When N on O's site next to S on O's site in monoclinic HfO2 [P21/c] (charge 0, spin 1/2, on the O site with 4 Hf at a mean 2.20 Å and the O site with 3 Hf at a mean 2.08 Å, about C1 symmetry, nucleus: O with 3 Hf at 2.02 to 2.23 Å, 4.86 Å from the atom with the most spin) is calculated with HSE (remark: this charge is never the stable one), the ¹⁷O HFC principal value A_ii (lowest in magnitude) is -1.93 MHz, the intermediate-magnitude principal value of the ¹⁷O hyperfine tensor is -2.03 MHz, the ¹⁷O A-tensor eigenvalue of largest magnitude is -14.8 MHz and the core correction A_1c to the ¹⁷O Fermi-contact hyperfine coupling is 3.49 MHz.